## electron-attachment-induced fragmentation of vapor-phase SiH2FBr into SiH2F⁻ and neutral Br
B2GP-PLYP-D3(BJ)//ωB97X-D3(BJ) results
remark: not checked against measurements
thermochemical threshold at 0 K: 2.74 eV

## gas-phase dissociative ionization e⁻ + PCl2(OiPr) → PCl(OiPr)⁺ + Cl + 2 e⁻
r2SCAN-D4//ωB97X-D3(BJ) results
remark: not checked against measurements
thermochemical threshold at 0 K: 10.82 eV

## electron-impact dissociative attachment of MoHF gas forming MoH and F⁻
PBE0-D3(BJ)//ωB97X-D3(BJ) results
remark: not checked against measurements
thermochemical threshold at 0 K: 1.67 eV

## gas-phase dissociative ionization e⁻ + SiH2(vinyl) → SiH(vinyl) + H⁺ + 2 e⁻
PBE0-D3(BJ)//ωB97X-D3(BJ) results
remark: not checked against measurements
thermochemical threshold at 0 K: 16.55 eV

## gas-phase dissociative ionization e⁻ + InMe(nBu) → InMe⁺ + nBu + 2 e⁻
r2SCAN-D4//ωB97X-D3(BJ) results
remark: not checked against measurements
thermochemical threshold at 0 K: 8.15 eV

## gas-phase ion-pair formation e⁻ + HfCpF3 → HfCpF2⁺ + F⁻ + e⁻
B2GP-PLYP-D3(BJ)//ωB97X-D3(BJ) results
remark: not checked against measurements
thermochemical threshold at 0 K: 10.11 eV

## electron-attachment-induced fragmentation of vapor-phase MoCl2 into MoCl⁻ and neutral Cl
B2GP-PLYP-D3(BJ)//ωB97X-D3(BJ) results
remark: not checked against measurements; a ground state's spin is unsure
thermochemical threshold at 0 K: 2.88 eV

## gas-phase dissociative ionization e⁻ + Sn(allyl)2 → Sn(allyl) + allyl⁺ + 2 e⁻
B2GP-PLYP-D3(BJ)//ωB97X-D3(BJ) results
remark: not checked against measurements
thermochemical threshold at 0 K: 9.81 eV

## electron-impact dissociative attachment of SiCl3Br gas forming SiCl3 and Br⁻
B2GP-PLYP-D3(BJ)//ωB97X-D3(BJ) results
remark: not checked against measurements
thermochemical threshold at 0 K: 0.63 eV

## gas-phase ion-pair formation e⁻ + SiMe2(iPr) → SiMe2⁻ + iPr⁺ + e⁻
B2GP-PLYP-D3(BJ)//ωB97X-D3(BJ) results
remark: not checked against measurements
thermochemical threshold at 0 K: 9.30 eV

## gas-phase dissociative ionization e⁻ + Ni(CO)3(SMe2) → Ni(CO)3 + Me2S⁺ + 2 e⁻
B2GP-PLYP-D3(BJ)//ωB97X-D3(BJ) results
remark: not checked against measurements
thermochemical threshold at 0 K: 9.84 eV

## gas-phase dissociative ionization e⁻ + SiCl2(thf) → SiCl2⁺ + THF + 2 e⁻, thf: tetrahydrofuran
B2GP-PLYP-D3(BJ)//ωB97X-D3(BJ) results
remark: not checked against measurements
thermochemical threshold at 0 K: 10.34 eV

## gas-phase dissociative electron attachment e⁻ + SnMe3(SiH3) → SnMe2(SiH3)⁻ + CH3
r2SCAN-D4//ωB97X-D3(BJ) results
remark: not checked against measurements
thermochemical threshold at 0 K: 0.76 eV

## gas-phase dissociative electron attachment e⁻ + TiCl4(SMe2) → TiCl4⁻ + Me2S
r2SCAN-D4//ωB97X-D3(BJ) results
remark: not checked against measurements
thermochemical threshold at 0 K: -1.93 eV

## gas-phase dissociative electron attachment e⁻ + LaH(vinyl)2 → LaH(vinyl) + C2H3⁻
PBE0-D3(BJ)//ωB97X-D3(BJ) results
remark: not checked against measurements
thermochemical threshold at 0 K: 2.72 eV

## gas-phase dissociative ionization e⁻ + BCl(OMe) → B(OMe)⁺ + Cl + 2 e⁻
B2GP-PLYP-D3(BJ)//ωB97X-D3(BJ) results
remark: not checked against measurements
thermochemical threshold at 0 K: 11.98 eV

## gas-phase electron–AlCl(OH2) collision process yielding the Al(OH2)⁺ fragment ion, a neutral Cl atom and 2 free electrons
CCSD(T)//ωB97X-D3(BJ) results
remark: not checked against measurements
thermochemical threshold at 0 K: 10.22 eV

## gas-phase ion-pair process e⁻ + WCl4(OH) → WCl4⁺ + OH⁻ + e⁻
PBE0-D3(BJ)//ωB97X-D3(BJ) results
remark: not checked against measurements
thermochemical threshold at 0 K: 9.97 eV

## the gas-phase dissociative electron attachment e⁻ + Ir(Me-amd)(CO)2 → Ir(Me-amd)(CO)⁻ (rearranged) + CO, Me-amd: N,N'-dimethylacetamidinato
B2GP-PLYP-D3(BJ)//ωB97X-D3(BJ) results
remark: not checked against measurements
thermochemical threshold at 0 K: 1.66 eV

## gas-phase dissociative ionization e⁻ + Si(OMe)2(OiPr) → Si(OMe)2 + OiPr⁺ (rearranged) + 2 e⁻
B2GP-PLYP-D3(BJ)//ωB97X-D3(BJ) results
remark: not checked against measurements
thermochemical threshold at 0 K: 8.54 eV

## loss of neutral NH2 on electron ionization of gas-phase Sb(NH2) to leave Sb⁺ and 2 free electrons
r2SCAN-D4//ωB97X-D3(BJ) results
remark: not checked against measurements; a ground state's spin is unsure; an atom's spin-orbit lowering may be too small
thermochemical threshold at 0 K: 11.17 eV

## gas-phase dissociative ionization e⁻ + AlMe3(NMe3) → AlMe3 + NMe3⁺ + 2 e⁻
r2SCAN-D4//ωB97X-D3(BJ) results
remark: not checked against measurements
thermochemical threshold at 0 K: 8.63 eV

## the gas-phase dissociative ionization e⁻ + AlMe(NH2) → AlMe + NH2⁺ + 2 e⁻
B2GP-PLYP-D3(BJ)//ωB97X-D3(BJ) results
remark: not checked against measurements
thermochemical threshold at 0 K: 14.08 eV

## gas-phase dissociative ionization e⁻ + IrCp(CO)(NH3) → IrCp(CO)⁺ + NH3 + 2 e⁻
B2GP-PLYP-D3(BJ)//ωB97X-D3(BJ) results
remark: not checked against measurements
thermochemical threshold at 0 K: 8.62 eV

## gas-phase electron–VOCl collision process yielding the VCl⁺ fragment ion, a neutral O atom and 2 free electrons
ωB97M-V//ωB97X-D3(BJ) results
remark: not checked against measurements; unsure, as CCSD(T) disagrees
thermochemical threshold at 0 K: 13.70 eV

## electron-impact dissociative attachment of CH2F gas forming CHF and H⁻
B2GP-PLYP-D3(BJ)//ωB97X-D3(BJ) results
remark: not checked against measurements
thermochemical threshold at 0 K: 3.60 eV

## electron-attachment-induced fragmentation of vapor-phase TaClBr2 into TaBr2⁻ and neutral Cl
ωB97M-V//ωB97X-D3(BJ) results
remark: not checked against measurements; a ground state's spin is unsure
thermochemical threshold at 0 K: 2.92 eV

## gas-phase ion-pair formation e⁻ + ZnHMe → ZnMe⁺ + H⁻ + e⁻
CCSD(T)//ωB97X-D3(BJ) results
remark: not checked against measurements
thermochemical threshold at 0 K: 9.92 eV

## gas-phase ion-pair formation e⁻ + LaHEt2 → LaHEt⁺ + C2H5⁻ + e⁻
B2GP-PLYP-D3(BJ)//ωB97X-D3(BJ) results
remark: not checked against measurements
thermochemical threshold at 0 K: 8.08 eV

## the gas-phase dissociative ionization e⁻ + InCl(NMe3) → In(NMe3)⁺ + Cl + 2 e⁻
ωB97M-V//ωB97X-D3(BJ) results
remark: not checked against measurements
thermochemical threshold at 0 K: 9.37 eV

## gas-phase dissociative ionization e⁻ + MnMe(CO) → Mn(CO) + CH3⁺ + 2 e⁻
PBE0-D3(BJ)//ωB97X-D3(BJ) results
remark: not checked against measurements; a structure keeps a stray imaginary mode; a ligand is only loosely held, with no true bond
thermochemical threshold at 0 K: 12.44 eV

## gas-phase ion-pair formation e⁻ + AlMe2(NCO) → AlMe(NCO)⁺ + CH3⁻ + e⁻
PBE0-D3(BJ)//ωB97X-D3(BJ) results
remark: not checked against measurements
thermochemical threshold at 0 K: 10.41 eV